Relaxed structures from a DFT study of CoCp(CO)2 adsorbed on bare Pt(111)

They can include metastable forms and reference structures, such as a clean host or a free molecule. Learned potentials proposed many of the starting structures, and made any amorphous part.

A slab (C7CoH5O2Pt64), relaxed in r2SCAN+rVV10 with the first 32 atoms held:
79
Lattice="11.1024 0 0 -5.5512 9.615 0 0 0 28" pbc="T T F"
Pt 0 1.603 5
Pt 2.776 1.603 5
Pt 5.551 1.603 5
Pt 8.327 1.603 5
Pt -1.388 4.006 5
Pt 1.388 4.006 5
Pt 4.163 4.006 5
Pt 6.939 4.006 5
Pt -2.776 6.41 5
Pt 0 6.41 5
Pt 2.776 6.41 5
Pt 5.551 6.41 5
Pt -4.163 8.814 5
Pt -1.388 8.814 5
Pt 1.388 8.814 5
Pt 4.163 8.814 5
Pt 1.388 0.801 7.266
Pt 4.163 0.801 7.266
Pt 6.939 0.801 7.266
Pt 9.715 0.801 7.266
Pt 0 3.205 7.266
Pt 2.776 3.205 7.266
Pt 5.551 3.205 7.266
Pt 8.327 3.205 7.266
Pt -1.388 5.609 7.266
Pt 1.388 5.609 7.266
Pt 4.163 5.609 7.266
Pt 6.939 5.609 7.266
Pt -2.776 8.012 7.266
Pt 0 8.012 7.266
Pt 2.776 8.012 7.266
Pt 5.551 8.012 7.266
Pt 0.006 0.017 9.498
Pt 2.776 0.041 9.505
Pt 5.546 0.018 9.498
Pt 8.327 0.013 9.503
Pt -1.389 2.419 9.506
Pt 1.389 2.439 9.549
Pt 4.162 2.439 9.55
Pt 6.941 2.419 9.506
Pt -2.775 4.82 9.5
Pt -4.16 7.215 9.492
Pt -1.39 7.215 9.493
Pt 1.386 7.222 9.495
Pt 4.166 7.221 9.495
Pt 0.037 4.802 9.554
Pt 2.776 4.801 9.569
Pt 5.516 4.802 9.554
Pt -0.02 1.609 11.785
Pt 2.775 1.569 11.794
Pt 5.573 1.61 11.784
Pt 8.328 1.623 11.797
Pt -1.423 4.031 11.794
Pt 6.98 4.031 11.794
Pt -2.773 6.435 11.8
Pt -0.024 6.471 11.777
Pt 2.776 6.483 11.756
Pt 5.58 6.474 11.776
Pt -4.167 8.824 11.774
Pt -1.382 8.824 11.773
Pt 1.391 8.848 11.787
Pt 4.162 8.848 11.787
Pt 1.322 4.055 11.977
Pt 4.235 4.059 11.975
C 1.448 4.386 13.92
C 4.109 4.415 13.914
Co 2.794 3.07 14.032
H 1.505 0.401 14.308
H 4.195 0.461 14.319
O 4.658 5.147 14.646
O 0.884 5.098 14.661
C 2.121 1.137 14.804
C 3.542 1.166 14.813
C 1.655 2.239 15.568
C 3.953 2.285 15.581
H 0.621 2.5 15.732
H 4.974 2.589 15.754
C 2.788 2.959 16.055
H 2.766 3.856 16.654

A slab (C7CoH5O2Pt64), relaxed in r2SCAN+rVV10 with the first 32 atoms held:
79
Lattice="11.1024 0 0 -5.5512 9.615 0 0 0 28" pbc="T T F"
Pt 0 1.603 5
Pt 2.776 1.603 5
Pt 5.551 1.603 5
Pt 8.327 1.603 5
Pt -1.388 4.006 5
Pt 1.388 4.006 5
Pt 4.163 4.006 5
Pt 6.939 4.006 5
Pt -2.776 6.41 5
Pt 0 6.41 5
Pt 2.776 6.41 5
Pt 5.551 6.41 5
Pt -4.163 8.814 5
Pt -1.388 8.814 5
Pt 1.388 8.814 5
Pt 4.163 8.814 5
Pt 1.388 0.801 7.266
Pt 4.163 0.801 7.266
Pt 6.939 0.801 7.266
Pt 9.715 0.801 7.266
Pt 0 3.205 7.266
Pt 2.776 3.205 7.266
Pt 5.551 3.205 7.266
Pt 8.327 3.205 7.266
Pt -1.388 5.609 7.266
Pt 1.388 5.609 7.266
Pt 4.163 5.609 7.266
Pt 6.939 5.609 7.266
Pt -2.776 8.012 7.266
Pt 0 8.012 7.266
Pt 2.776 8.012 7.266
Pt 5.551 8.012 7.266
Pt 8.333 0.003 9.491
Pt -1.385 2.402 9.493
Pt 1.402 2.389 9.499
Pt 4.178 2.397 9.507
Pt 6.951 2.399 9.499
Pt 0.009 4.8 9.495
Pt 2.787 4.8 9.503
Pt 5.564 4.799 9.506
Pt -4.133 7.195 9.548
Pt 1.398 7.208 9.495
Pt 4.181 7.207 9.498
Pt -5.514 9.596 9.505
Pt -2.762 4.843 9.553
Pt -1.393 7.214 9.568
Pt -2.747 9.594 9.553
Pt -0.023 9.588 9.554
Pt 0.012 1.605 11.774
Pt 2.794 1.615 11.783
Pt 5.597 1.63 11.794
Pt 8.352 1.597 11.799
Pt -1.348 3.962 11.78
Pt 1.419 3.991 11.788
Pt 4.182 3.998 11.797
Pt 6.945 3.969 11.793
Pt 0.062 6.371 11.755
Pt 2.805 6.391 11.785
Pt 5.545 6.389 11.787
Pt -4.197 8.826 11.8
Pt 1.464 8.809 11.772
Pt 4.17 8.806 11.77
Pt -2.769 6.34 11.977
Pt -1.294 8.851 11.974
C -2.487 6.3 13.931
C -1.009 8.518 13.904
Co -2.847 8.153 14.033
H 5.348 8.846 14.201
H 1.564 1.25 14.413
O -0.077 8.566 14.614
O -2.232 5.442 14.687
C -4.811 8.813 14.729
C 1.661 0.273 14.864
H 6.341 6.73 15.523
C -4.298 7.702 15.451
C -2.816 9.444 15.678
H 3.605 0.409 15.943
C -3.059 8.091 16.049
H -2.418 7.466 16.65

A slab (C7CoH5O2Pt64), relaxed in r2SCAN+rVV10 with the first 32 atoms held:
79
Lattice="11.1024 0 0 -5.5512 9.615 0 0 0 28" pbc="T T F"
Pt 0 1.603 5
Pt 2.776 1.603 5
Pt 5.551 1.603 5
Pt 8.327 1.603 5
Pt -1.388 4.006 5
Pt 1.388 4.006 5
Pt 4.163 4.006 5
Pt 6.939 4.006 5
Pt -2.776 6.41 5
Pt 0 6.41 5
Pt 2.776 6.41 5
Pt 5.551 6.41 5
Pt -4.163 8.814 5
Pt -1.388 8.814 5
Pt 1.388 8.814 5
Pt 4.163 8.814 5
Pt 1.388 0.801 7.266
Pt 4.163 0.801 7.266
Pt 6.939 0.801 7.266
Pt 9.715 0.801 7.266
Pt 0 3.205 7.266
Pt 2.776 3.205 7.266
Pt 5.551 3.205 7.266
Pt 8.327 3.205 7.266
Pt -1.388 5.609 7.266
Pt 1.388 5.609 7.266
Pt 4.163 5.609 7.266
Pt 6.939 5.609 7.266
Pt -2.776 8.012 7.266
Pt 0 8.012 7.266
Pt 2.776 8.012 7.266
Pt 5.551 8.012 7.266
Pt 1.379 2.396 9.495
Pt 6.926 2.395 9.506
Pt 9.704 2.396 9.503
Pt -0.01 4.804 9.494
Pt 5.521 4.79 9.548
Pt 8.309 4.803 9.497
Pt -1.394 7.214 9.491
Pt 6.902 7.192 9.506
Pt -2.779 9.613 9.493
Pt -0.012 9.61 9.499
Pt 2.761 9.608 9.507
Pt 5.537 9.6 9.499
Pt 4.149 2.439 9.553
Pt 2.781 4.81 9.568
Pt 1.411 7.184 9.554
Pt 4.134 7.19 9.554
Pt -0.03 1.586 11.788
Pt 2.737 1.557 11.78
Pt 5.545 1.565 11.794
Pt 8.308 1.593 11.797
Pt -1.417 3.985 11.785
Pt 1.326 3.966 11.755
Pt 6.946 3.985 11.787
Pt -2.782 6.401 11.77
Pt -0.076 6.403 11.772
Pt 5.585 6.421 11.799
Pt -4.174 8.815 11.775
Pt -1.413 8.807 11.799
Pt 1.342 8.84 11.794
Pt 4.145 8.825 11.783
Pt 4.157 3.936 11.977
Pt 2.682 6.447 11.974
C 3.873 3.895 13.93
C 2.396 6.113 13.904
Co 4.234 5.748 14.033
H 7.143 6.434 14.205
H 5.381 8.457 14.409
O 1.464 6.16 14.614
O 3.616 3.037 14.687
C 6.199 6.404 14.73
C 5.281 7.481 14.863
H 6.144 4.322 15.528
C 5.683 5.295 15.454
C 4.204 7.041 15.675
H 3.335 7.624 15.938
C 4.443 5.688 16.048
H 3.799 5.066 16.649

A slab (C7CoH5O2Pt64), relaxed in r2SCAN+rVV10 with the first 32 atoms held:
79
Lattice="11.1024 0 0 -5.5512 9.615 0 0 0 28" pbc="T T F"
Pt 0 1.603 5
Pt 2.776 1.603 5
Pt 5.551 1.603 5
Pt 8.327 1.603 5
Pt -1.388 4.006 5
Pt 1.388 4.006 5
Pt 4.163 4.006 5
Pt 6.939 4.006 5
Pt -2.776 6.41 5
Pt 0 6.41 5
Pt 2.776 6.41 5
Pt 5.551 6.41 5
Pt -4.163 8.814 5
Pt -1.388 8.814 5
Pt 1.388 8.814 5
Pt 4.163 8.814 5
Pt 1.388 0.801 7.266
Pt 4.163 0.801 7.266
Pt 6.939 0.801 7.266
Pt 9.715 0.801 7.266
Pt 0 3.205 7.266
Pt 2.776 3.205 7.266
Pt 5.551 3.205 7.266
Pt 8.327 3.205 7.266
Pt -1.388 5.609 7.266
Pt 1.388 5.609 7.266
Pt 4.163 5.609 7.266
Pt 6.939 5.609 7.266
Pt -2.776 8.012 7.266
Pt 0 8.012 7.266
Pt 2.776 8.012 7.266
Pt 5.551 8.012 7.266
Pt 0.006 0.018 9.499
Pt 2.774 0.041 9.505
Pt 5.545 0.017 9.498
Pt 8.327 0.013 9.503
Pt -1.389 2.419 9.506
Pt 4.163 2.438 9.548
Pt 6.94 2.419 9.506
Pt -2.777 4.82 9.5
Pt -4.162 7.214 9.493
Pt -1.392 7.214 9.492
Pt 1.385 7.221 9.495
Pt 4.165 7.221 9.495
Pt 1.39 2.439 9.551
Pt 0.035 4.801 9.554
Pt 2.775 4.801 9.568
Pt 5.514 4.801 9.554
Pt -0.021 1.61 11.783
Pt 2.779 1.567 11.795
Pt 5.573 1.607 11.785
Pt 8.326 1.622 11.797
Pt -1.431 4.031 11.794
Pt 6.972 4.03 11.794
Pt -2.78 6.434 11.799
Pt -0.03 6.475 11.775
Pt 2.777 6.482 11.756
Pt 5.573 6.468 11.779
Pt -4.169 8.822 11.774
Pt -1.384 8.823 11.772
Pt 1.39 8.848 11.786
Pt 4.161 8.847 11.787
Pt 1.313 4.061 11.974
Pt 4.226 4.05 11.977
C 1.447 4.439 13.91
C 4.107 4.354 13.925
Co 2.73 3.068 14.032
H 3.856 0.315 14.265
H 1.178 0.554 14.353
O 0.916 5.192 14.634
O 4.691 5.043 14.673
C 3.304 1.092 14.774
C 1.888 1.212 14.832
C 3.865 2.16 15.523
C 1.577 2.35 15.619
H 4.919 2.354 15.651
H 0.584 2.717 15.828
C 2.797 2.946 16.053
H 2.896 3.837 16.653

A slab (C7CoH5O2Pt64), relaxed in r2SCAN+rVV10 with the first 32 atoms held:
79
Lattice="11.1024 0 0 -5.5512 9.615 0 0 0 28" pbc="T T F"
Pt 0 1.603 5
Pt 2.776 1.603 5
Pt 5.551 1.603 5
Pt 8.327 1.603 5
Pt -1.388 4.006 5
Pt 1.388 4.006 5
Pt 4.163 4.006 5
Pt 6.939 4.006 5
Pt -2.776 6.41 5
Pt 0 6.41 5
Pt 2.776 6.41 5
Pt 5.551 6.41 5
Pt -4.163 8.814 5
Pt -1.388 8.814 5
Pt 1.388 8.814 5
Pt 4.163 8.814 5
Pt 1.388 0.801 7.266
Pt 4.163 0.801 7.266
Pt 6.939 0.801 7.266
Pt 9.715 0.801 7.266
Pt 0 3.205 7.266
Pt 2.776 3.205 7.266
Pt 5.551 3.205 7.266
Pt 8.327 3.205 7.266
Pt -1.388 5.609 7.266
Pt 1.388 5.609 7.266
Pt 4.163 5.609 7.266
Pt 6.939 5.609 7.266
Pt -2.776 8.012 7.266
Pt 0 8.012 7.266
Pt 2.776 8.012 7.266
Pt 5.551 8.012 7.266
Pt -1.388 2.417 9.547
Pt 1.388 2.395 9.502
Pt 4.163 2.395 9.502
Pt 6.939 2.418 9.547
Pt -0.032 4.782 9.546
Pt 2.776 4.798 9.495
Pt 5.583 4.783 9.546
Pt -1.395 7.19 9.508
Pt 1.385 7.189 9.501
Pt 4.166 7.189 9.501
Pt 6.946 7.191 9.507
Pt -2.775 9.603 9.499
Pt 0.01 9.603 9.496
Pt 2.775 9.608 9.493
Pt 5.541 9.603 9.495
Pt 8.327 4.776 9.568
Pt 0.022 1.541 11.774
Pt 5.53 1.542 11.775
Pt 8.326 1.511 11.773
Pt 2.776 1.572 11.786
Pt 1.416 3.981 11.784
Pt 4.136 3.981 11.784
Pt -2.777 6.413 11.788
Pt 0.026 6.401 11.787
Pt 2.775 6.381 11.799
Pt 5.524 6.401 11.787
Pt -4.168 8.793 11.772
Pt -1.384 8.793 11.774
Pt 1.39 8.776 11.793
Pt 4.16 8.776 11.793
Pt -1.336 3.953 11.988
Pt 6.889 3.955 11.988
C -1.453 3.619 13.936
C 7.001 3.639 13.938
Co -2.766 4.961 14.066
H -4.037 7.637 14.289
H -1.348 7.551 14.342
O -0.894 2.884 14.66
O 6.427 2.923 14.668
C -3.435 6.902 14.805
C -2.015 6.86 14.837
C -1.627 5.744 15.624
C 7.178 5.812 15.57
H 6.138 5.561 15.716
H -0.613 5.432 15.818
C -2.807 5.086 16.084
H 8.255 4.196 16.692

A slab (C7CoH5O2Pt64), relaxed in rev-vdW-DF2 with the first 32 atoms held:
79
Lattice="11.1835 0 0 -5.5917 9.6852 0 0 0 28.2044" pbc="T T F"
Pt 0 1.615 5.037
Pt 2.796 1.615 5.037
Pt 5.591 1.615 5.037
Pt 8.388 1.615 5.037
Pt -1.398 4.035 5.037
Pt 1.398 4.035 5.037
Pt 4.193 4.035 5.037
Pt 6.99 4.035 5.037
Pt -2.796 6.457 5.037
Pt 0 6.457 5.037
Pt 2.796 6.457 5.037
Pt 5.592 6.457 5.037
Pt -4.193 8.878 5.037
Pt -1.398 8.878 5.037
Pt 1.398 8.878 5.037
Pt 4.193 8.878 5.037
Pt 1.398 0.807 7.319
Pt 4.193 0.807 7.319
Pt 6.99 0.807 7.319
Pt 9.786 0.807 7.319
Pt 0 3.228 7.319
Pt 2.796 3.228 7.319
Pt 5.592 3.228 7.319
Pt 8.388 3.228 7.319
Pt -1.398 5.65 7.319
Pt 1.398 5.65 7.319
Pt 4.193 5.65 7.319
Pt 6.99 5.65 7.319
Pt -2.796 8.07 7.319
Pt 0 8.07 7.319
Pt 2.796 8.07 7.319
Pt 5.592 8.07 7.319
Pt 0.005 0.015 9.567
Pt 2.796 0.038 9.573
Pt 5.587 0.016 9.567
Pt 8.388 0.011 9.572
Pt -1.398 2.435 9.575
Pt 6.991 2.435 9.575
Pt 1.401 2.455 9.618
Pt 4.192 2.455 9.619
Pt 0.036 4.835 9.623
Pt 2.796 4.835 9.637
Pt 5.557 4.835 9.623
Pt -2.795 4.853 9.569
Pt -4.191 7.266 9.561
Pt -1.399 7.266 9.562
Pt 1.397 7.272 9.564
Pt 4.196 7.272 9.564
Pt 2.796 6.526 11.84
Pt -0.02 1.618 11.867
Pt 2.796 1.578 11.878
Pt 5.613 1.618 11.866
Pt 8.389 1.63 11.88
Pt -1.432 4.056 11.876
Pt 7.028 4.056 11.876
Pt -2.794 6.478 11.88
Pt -0.023 6.514 11.858
Pt 5.618 6.516 11.857
Pt -4.197 8.885 11.854
Pt -1.392 8.885 11.855
Pt 1.401 8.908 11.87
Pt 4.192 8.908 11.87
Pt 1.334 4.081 12.066
Pt 4.263 4.085 12.065
C 1.458 4.401 14.025
C 4.134 4.427 14.02
Co 2.81 3.075 14.127
H 1.519 0.383 14.413
H 4.222 0.451 14.434
O 0.894 5.114 14.777
O 4.682 5.159 14.766
C 2.136 1.13 14.91
C 3.562 1.164 14.925
C 1.661 2.237 15.671
C 3.967 2.291 15.694
H 0.618 2.494 15.834
H 4.994 2.598 15.878
C 2.793 2.963 16.164
H 2.766 3.865 16.769

A slab (C7CoH5O2Pt64), relaxed in vdW-DF2 with the first 32 atoms held:
79
Lattice="11.6431 0 0 -5.8215 10.0832 0 0 0 29.3636" pbc="T T F"
Pt 0 1.681 5.243
Pt 2.911 1.681 5.243
Pt 5.821 1.681 5.243
Pt 8.732 1.681 5.243
Pt -1.456 4.201 5.243
Pt 1.456 4.201 5.243
Pt 4.366 4.201 5.243
Pt 7.277 4.201 5.243
Pt -2.911 6.722 5.243
Pt 0 6.722 5.243
Pt 2.911 6.722 5.243
Pt 5.821 6.722 5.243
Pt -4.366 9.243 5.243
Pt -1.456 9.243 5.243
Pt 1.456 9.243 5.243
Pt 4.366 9.243 5.243
Pt 1.456 0.84 7.62
Pt 4.366 0.84 7.62
Pt 7.277 0.84 7.62
Pt 10.188 0.84 7.62
Pt 0 3.361 7.62
Pt 2.911 3.361 7.62
Pt 5.821 3.361 7.62
Pt 8.732 3.361 7.62
Pt -1.456 5.882 7.62
Pt 1.456 5.882 7.62
Pt 4.366 5.882 7.62
Pt 7.277 5.882 7.62
Pt -2.911 8.402 7.62
Pt 0 8.402 7.62
Pt 2.911 8.402 7.62
Pt 5.821 8.402 7.62
Pt -4.36 7.569 9.948
Pt -1.454 7.567 9.949
Pt 1.456 7.574 9.95
Pt 0.011 0.024 9.955
Pt 5.816 0.025 9.954
Pt 8.735 0.019 9.96
Pt 2.914 0.06 9.966
Pt -1.45 2.546 9.963
Pt 7.278 2.546 9.963
Pt 1.463 2.569 10.021
Pt 4.362 2.569 10.023
Pt 0.06 5.033 10.037
Pt 5.768 5.032 10.039
Pt -2.907 5.06 9.955
Pt 4.37 7.574 9.95
Pt 2.913 5.034 10.055
Pt 2.914 6.818 12.32
Pt 5.863 6.812 12.345
Pt -4.36 9.269 12.35
Pt -1.445 9.266 12.347
Pt -0.023 1.692 12.357
Pt 2.914 1.662 12.378
Pt 5.858 1.694 12.352
Pt 8.74 1.714 12.372
Pt -1.489 4.243 12.37
Pt 7.335 4.244 12.369
Pt -2.901 6.763 12.378
Pt -0.021 6.801 12.351
Pt 1.463 9.292 12.362
Pt 4.37 9.293 12.361
Pt 1.379 4.262 12.633
Pt 4.469 4.275 12.627
C 4.315 4.554 14.643
C 1.538 4.476 14.657
Co 2.968 3.176 14.776
H 1.747 0.387 15.108
H 4.439 0.509 15.117
O 0.934 5.148 15.417
O 4.88 5.28 15.383
C 2.345 1.13 15.609
C 3.772 1.192 15.618
C 1.851 2.22 16.385
C 4.16 2.319 16.399
H 0.813 2.447 16.564
H 5.173 2.638 16.587
C 2.973 2.967 16.879
H 2.932 3.842 17.506
